| formula | symmetry | case | method | remark | result |
|---|---|---|---|---|---|
| NaLiC$_{12}$ | P$\bar{6}$m2, no. 187 | spin-orbit: if heavy | linear response in r2SCAN | - | dimensionless e-ph coupling constant 0.37 |
| La4Rh6O19 | I23 | (110) surface | r²SCAN | - | surface energy γ 1.19 J/m² |
| HgZnBe2Te4 | P-4m2 | - | r2SCAN+rVV10 | - | formation enthalpy -0.37 eV/atom |
| La$_3$TiO$_6$ | Cmc2$_1$, no. 36 | - | r2SCAN+U | - | formation enthalpy -3.60 eV/atom |
| ClK2NaSe2Te | Amm2, no. 38 | - | r2SCAN+rVV10 | - | magnetic moment 0.00 μB per atom |
| InGeTe$_2$ | R$\bar{3}$m, no. 166 | - | linear response in PBEsol | - | dimensionless e-ph coupling constant 0.84 |
| Na$_2$InAlSn$_4$ | P2$_1$, no. 4 | - | r²SCAN | - | bulk modulus K 39 GPa |
| PbSnSb$_2$Te$_2$ | P3m1, no. 156 | - | HSE06 | without spin-orbit coupling | theoretical band-gap energy 0.32 eV |
| ilmenite nickel titanate | R$\bar{3}$, no. 148 | start: r²SCAN | spin-polarised G0W0 from r2SCAN (with r2SCAN+U's spin-orbit coupling added) | - | G0W0 quasiparticle band gap including spin-orbit coupling (r2SCAN starting point) 3.70 eV; energy separation between spin-up and spin-down conduction band minima from single-shot GW on r2SCAN with SOC 0.00 eV; onset of unoccupied d states measured from the conduction band bottom (G0W0+SOC, r2SCAN starting point) 0.00 eV |
| SiB4O8 | Cc | - | r²SCAN | - | mass density 2.82 g/cc; E$_{coh}$ 6.60 eV/atom |
| RaNbO$_3$(111) | Pm$\bar{3}$m, no. 221 | - | r²SCAN | - | WF 2.91 eV |
| In$_2$Te$_4$S | P$\bar{1}$, no. 2 | temperature: 300, bands: hse06, carriers: electrons, doping: 19 | perturbation theory (r2SCAN) | - | ε$_∞$ (AMSET input) 11.1 |
| LiBa$_2$UO$_4$N | Cmme, no. 67 | - | HSE06 | - | theoretical band-gap energy 2.80 eV |
| Ir$_4$GaGe$_3$ | R3, no. 146 | - | r2SCAN+rVV10, with independent particles | - | imaginary refractive index k of the film at 193 nm 2.52; Re(ñ) of the film at 193 nm 2.80; thickness for OD 3 at 193 nm 40 nm |
| Au$_3$NbTe$_4$ | P$\bar{4}$3m, no. 215 | temperature: 300 | Boltzmann equation in r2SCAN+rVV10 | - | BTE-calculated mean phonon thermal conductivity κ$_{ph}$ at 300 K using the r²SCAN functional 2.64 W/mK; lowest principal lattice thermal conductivity at 300 K from the phonon Boltzmann equation with r2SCAN force constants 2.64 W/mK; κ$_{ph}$ anisotropy ratio (max/min, 300 K, r2SCAN-BTE) 1.00; average phonon broadening relative to mode frequency at 300 K from the BTE with the r2SCAN functional 2.78 %; r2SCAN BTE coherent share of κ$_{lat}$ at 300 K 1.82 % |
| ferroselite (iron diselenide) | - | (101) surface, without spin polarization | r²SCAN | - | ionization potential 4.96 eV |
| Sc$_5$GeTe$_4$(310) | I4/m, no. 87 | - | r²SCAN | - | surface energy γ 0.49 J/m² |
| Al$_2$VSe$_2$S$_2$ | P$\bar{3}$m1, no. 164 | - | r2SCAN+rVV10 | - | magnetic moment 0.00 μB per atom |
| Ta6InSb | Pm-3 | (221) surface | PBEsol | - | surface energy γ 2.21 J/m² |
| Bi2O2(TeO3) | C2 | - | r²SCAN | - | high-frequency relative permittivity 5.30 |
| Sr$_2$Ca$_2$Dy$_2$NiAl$_2$O$_{11}$ | C2/m, no. 12 | - | r²SCAN | - | mass density 5.83 g/cc; energy above the convex hull of competing phases 132 meV atom⁻¹ |
| CoSbSe(210) | P2$_1$3, no. 198 | without spin polarization | r²SCAN | - | surface energy γ 1.17 J/m² |
| LiVAu$_6$ | Fm$\bar{3}$m, no. 225 | - | r²SCAN | - | mass density 15.38 g/cc; energy above the convex hull of competing phases 56 meV atom⁻¹; E$_{coh}$ 3.54 eV/atom; total DOS at the Fermi energy 0.40 per eV per atom |
| ZrTeSe$_2$ | P2$_1$/c, no. 14 | - | r2SCAN+rVV10 | - | mass density 5.89 g/cc; energy above the convex hull of competing phases 48 meV atom⁻¹; E$_{coh}$ 4.60 eV/atom |
| TiTa$_2$SbTe$_6$ | Fmm2, no. 42 | temperature: 600, bands: hse06, doping: 21 | r2SCAN's bands fitted to HSE06's (with spin-orbit coupling) | - | bandgap of the input band structure (HSE06 with spin-orbit coupling, negative if the bands overlap) 0.77 eV |
| YNiC$_2$ | Amm2, no. 38 | - | r²SCAN | - | mass density 5.88 g/cc; energy above the convex hull of competing phases -66 meV atom⁻¹; E$_{coh}$ 6.43 eV/atom; total DOS at the Fermi energy 0.27 per eV per atom |
| Cs$_2$MgHgBr$_6$ | Fm$\bar{3}$m, no. 225 | - | r2SCAN+rVV10 | - | modulus of rigidity (G) 14 GPa; elastic modulus 36 GPa |
| Sc$_2$Nb$_2$InC$_3$ | P6$_3$/mmc, no. 194 | - | PBEsol | - | average volume per atom 14.1 Å³/atom |
| Li$_2$CuVSe$_2$S$_2$ | Cmm2, no. 35 | temperature: 300 | Boltzmann equation in r2SCAN | - | BTE-calculated mean phonon thermal conductivity κ$_{ph}$ at 300 K using the r²SCAN functional 4.99 W/mK; lattice thermal conductivity along the least conductive direction at 300 K (r2SCAN) 2.42 W/mK; r2SCAN anisotropy ratio (max/min) of the lattice thermal conductivity κ$_L$ at 300 K 4; mean phonon Γ/ω (r2SCAN, 300 K) 2.5 %; r2SCAN BTE coherent share of κ$_{lat}$ at 300 K 1.35 % |
| ErHg$_2$In | Fm$\bar{3}$m, no. 225 | - | r²SCAN | - | resistivity ρ at 300 K 28.1 micro-ohm cm |
| Ni$_2$InP(101) | Pmmn, no. 59 | without spin polarization | PBEsol | - | WF 4.50 eV |
| manganese orthogermanate | Pbam, no. 55 | - | HSE06 | - | thermal-conductivity-weighted median phonon mean free path at 300 K from HSE06 BTE calculations 16.6 nm; 4-phonon scattering normalised by total scattering for heat-transporting modes at 300 K (phonon Boltzmann equation, HSE06 hybrid DFT) 6.0 % |